Computed values

Calculations on a surface N atom (bonded to 5 Ti, and to Si of the adsorbate; level with the adsorbate-free surface's top heavy atom) beside intact adsorbed SiF4 on bare TiN(100) (coverage 0.86 per nm²) with r²SCAN on r²SCAN+rVV10 geometries yield a N Bader charge (ground state) of -2.05 e and a Bader charge on N in the core-hole state, including the charge of the hole of -1.63 e.